r²SCAN with a full core hole run on a-InGaZnO4 at a low density of 5.53 g/cm³, O atom (neighbours Ga at 1.91 Å (which has 5 O), Zn at 1.97 Å (4 O), Zn at 2.13 Å (4 O), In at 2.15 Å (5 O)), quenched sample no. 5, free of defects, convolved with a 1 eV broadening function, energies calibrated on the observed peak of ZnO (remark: not checked against measurements; a learned potential made the glass) finished: O K-edge peak absorption cross section (single peak) = 1.20 Mb
LAK on r²SCAN geometries run on amorphous In-Ga-O with In:Ga = 1:1, O atom (bonded to 3 In and 1 Ga; 2.98 Å from the defect) at interstitial H (charge -1; as H on metal; nearest metals Ga at 1.7 Å, In at 1.8 Å, Ga at 2.7 Å, In at 3.1 Å and Ga at 3.3 Å) (remark: such values missed their lab check; a learned potential made the glass; usually not the lowest form at this charge; includes a lasting rearrangement of the glass) finished: ¹⁷O quadrupolar coupling constant C_Q = 1.84 MHz
r²SCAN run on gallium mononitride (GaN), B–S complex (BGa–SN), charge state +1 (remark: such values missed their lab check, which had only other elements) finished: initial-state Ga 2p core-level binding-energy shift relative to the perfect crystal, averaged over 3 atoms 2.9 Å from the defect center = 0.76 eV, initial-state Ga 2p BE shift vs. pristine bulk (one atom, 3.0 Å from defect center) = 0.65 eV, initial-state Ga 2p core-level binding-energy shift relative to the perfect crystal, averaged over 3 atoms 3.2 Å from the defect center = 0.51 eV, initial-state Ga 2p core-level binding-energy shift relative to the perfect crystal, averaged over 2 atoms 3.6 Å from the defect center = 0.37 eV, initial-state Ga 2p core-level binding-energy shift relative to the perfect crystal, averaged over 2 atoms 3.8 Å from the defect center = 0.35 eV
rev-vdW-DF2 run on SiH3SiH2 adsorbate on Ru(0001) with a preadsorbed Me-amd density of 3.1 nm⁻², 1.59 nm² cell, Me-amd: N,N'-dimethylacetamidinate (remark: an adsorbate has partly split) finished: net adsorbate charge (Bader partitioning of the electron density) = 0.59 e, work-function difference between the surface with and without the adsorbate = 0.08 eV, highest adsorbate normal-mode frequency (harmonic approximation) = 2041 cm^-1